At the PBE+D3(BJ) level, the (11-20) surface of CuPt-ordered Ga2PAs (space group R3m) (3.9 Å film) shows a specific surface energy of 0.73 J m⁻².
At the PBEsol level, the cubic Mg2Ge(1 1 1) surface (7.3 Å thick) shows an ionization energy of 3.41 eV.
At the rSCAN level, the GaAlNAs(11-20) surface (space group P3m1, No. 156) (7.2 Å thick) shows an electron affinity χ of 4.57 eV.
According to rev-vdW-DF2, InGa3Se4 (space group Cm, No. 8) has an average electron effective mass of 0.08 m_e.
At the PBE level, NiCu2 (space group I4/mmm) shows a ⟨vF⟩ of 4.718 10⁵ m/s.
According to HSE06, the BiNbTe4(1 1 0) surface (space group Imma, No. 74) (5.7 Å thick) has an electron affinity χ of 4.46 eV.
At the PBEsol level, 3R-AgInO2 (remark: doubtful: the gap is so narrow that the bands may be inverted) shows an average electron effective mass of 0.30 m_e.
At the r2SCAN level, the Ti4CN3(0 1 0) surface (space group C2/m, No. 12) (6.0 Å thick) (remark: doubtful: it includes the strain energy of another functional's geometry) shows a specific surface energy of 3.23 J m⁻².
At the PBE level, the GaVC2(10-10) surface (space group P63mc, No. 186) (14.3 Å thick) shows a calculated lowest direct bandgap of 0.255 eV.
According to PBEsol, the Pb3SeTe2(10-10) surface (space group P-3m1, No. 164) (11.6 Å thick) has a specific surface energy of 0.45 J m⁻².
At the PBEsol level, a (001)-oriented film of AgCl (thickness ≈ 11 Å, K substituted for the outermost Ag) (remark: doubtful) shows an ionization energy of 3.03 eV.
According to LDA, GeLu2TiO6 (space group R3, No. 146) has a highest Γ-point phonon frequency of the simulation cell of 691.8 1/cm.
At the PBEsol level, Sc3Al2N5 (space group I4/mmm, No. 139) shows a calculated energy gap between occupied and unoccupied states of 0.175 eV and a calculated largest gap near EF of 0.204 eV.
At the LDA level, the BeZnO2(11-20) surface (space group P3m1, No. 156) (8.9 Å thick) shows an ionization energy of 6.23 eV.
At the PBE level, C_i^{0} in IrPtSi2 (space group P21/m, No. 11) (32-site supercell) shows a mean density of states in a window of roughly ±0.4 eV centred on EF of 0.197 states/eV per atom.
At the PBE level, V_Sr^{0} in cubic Laves phase SrAl2 (24-site supercell) shows a mean density of states in a window of roughly ±0.4 eV centred on EF of 0.541 states/eV per atom.
At the PBEsol+D3(BJ) level, Al4AsP3 (space group P-43m, No. 215) shows a ΔEf of -0.47 eV per atom.
According to PBE, O_i^{0} in Na6SbBi (space group P-6m2, No. 187) (24-site supercell) has a calculated energy gap between occupied and unoccupied states of 0.124 eV.
According to PBE, the InAlS3(11-20) surface (space group R3c, No. 161) (9.4 Å thick) has an ionization energy of 6.05 eV.
At the r2SCAN level, the Ca4Bi2O(1 0 0) surface (space group I4/mmm, No. 139) (4.7 Å thick) shows an electron affinity χ of 2.51 eV.
According to PBEsol, a neutral Ge vacancy in GeSiC2 (space group R3m) (28-atom cell, from the pure elements) (remark: doubtful: it includes the strain energy of another functional's geometry) has an E_f of 4.38 eV.
At the PBE level, K4HfZrF12 (space group C2) (remark: doubtful: it includes the strain energy of another functional's geometry) shows a ΔEf of -3.41 eV per atom.
According to HSE06@PBE, the In2GaAl2P5(0 1 0) surface (space group Cm, No. 8) (4.0 Å thick) has an ionization energy of 6.13 eV.
At the SevenNet-0+D3(BJ) (machine-learned potential) level, the Sc3InN4(1 0 0) surface (space group I4/mmm, No. 139) (6.8 Å thick) shows a specific surface energy of 1.55 J m⁻².